{"compound": "amorphous InGaZnO4 of low density (5.24 g/cm³)", "system": "O atom (bonded to 2 Ga and 1 Zn; 3.45 Å from the defect) at an O vacancy (charge +2; the missing O was bonded to 2 Ga and 1 Zn; nearest metals Ga at 1.8 Å, Ga at 2.0 Å, Zn at 2.3 Å, Zn at 3.0 Å and Zn at 3.7 Å)", "method": "r2SCAN meta-GGA", "remark": "such values missed their lab check; a learned potential made the glass; includes a lasting rearrangement of the glass", "NQCC C_Q for ¹⁷O [MHz]": -5.31, "ηQ": 0.73}
{"compound": "pristine (111) facet of Cu", "system": "ordered monolayer of the carboxylic acid C7H6O2 (R-COOH → RCOO* + ½ H2, R = phenyl), molecular coverage 4.55 nm⁻², 2 per periodic cell", "method": "optB88-vdW on rev-vdW-DF2 geometries", "remark": "not checked against measurements; noisy by about 0.05 eV", "WF of the uncoated surface [eV]": 5.08}
{"compound": "the aqueous half-reaction [MnCl4(H2O)2]⁻ + e⁻ ⇌ [MnCl4]²⁻ + 2 H2O", "method": "PBE0-D3(BJ)/SMD//B3LYP-D4 with no outer waters and a literature proton hydration energy", "remark": "the same calculation in ωB97M-V/SMD missed its lab check; the method's mean absolute error on like measurements is 0.38 V", "standard reduction potential on the SHE scale [V]": 1.30}
{"compound": "α-quartz SiO2", "system": "(V_{Si}–H_{i}) defect complex, +1 charge state, S = 1, near-C1 symmetry", "method": "DD-PBE0 on HSE06 geometries", "remark": "such values missed their lab check; not corrected for spin contamination; values under 150 MHz may be the supercell's", "DSS [MHz]": 63209, "absolute value of the rhombic ZFS parameter E (spin-spin part) [MHz]": 46}